Calculated properties

| crystal | space group | case | theory | near-Fermi-level density of states (DOS, window half-width ≈ 0.4 eV) [states/eV per atom] |
|---|---|---|---|---|
| Ti2MoCN2 | P-3m1 | +2.4% uniaxial strain along [1-100] | WC | 0.414 |